First-principles data

tetragonal BaSnF4 (space group P4/mmm)
functional: r2SCAN meta-GGA
B_0: 69 GPa

CsCuSe4 (space group P21)
functional: r2SCAN meta-GGA
magnetic moment: 0.00 μ_B/atom